bare Pt(111) surface, ordered monolayer of the phosphonic acid C7H9O3P (R-PO(OH)2 → RPO3H* + ½ H2, R = benzyl), Γ = 3.75 molecules nm⁻², 1/cell by rev-vdW-DF2 (remark: this kind of calculation missed its lab check; such tilts were far too large; includes a rearrangement of the surface) -> tail tilt angle θ from the surface normal 64 °
clean AlN(10-10), ordered monolayer of the amine C12H27N (R-NH2 → RNH2*, R = dodecyl), Γ = 3.24 molecules nm⁻², 1/cell by rev-vdW-DF2 (remark: this kind of calculation missed its lab check; such tilts were far too large; protons moved, so the layer isn't quite the equation's product) -> tail tilt angle θ from the surface normal 55 °
bare Rh(111), ordered monolayer of the phosphonic acid C6H7O3P (R-PO(OH)2 → RPO3H* + ½ H2, R = phenyl), 3.22 molecules per nm², 1 per cell by rev-vdW-DF2 (remark: this kind of calculation missed its lab check; such tilts were far too large) -> tail tilt angle θ from the surface normal 31 °
uncovered (10-10) surface of hexagonal wurtzite-type ZnO, ordered monolayer of the thiol C6H6S (R-SH → RS* + H*, R = phenyl, H* on a surface anion), Γ = 2.98 molecules nm⁻², 1/cell by rev-vdW-DF2 (remark: this kind of calculation missed its lab check; such tilts were far too large) -> tail tilt angle θ from the surface normal 55 °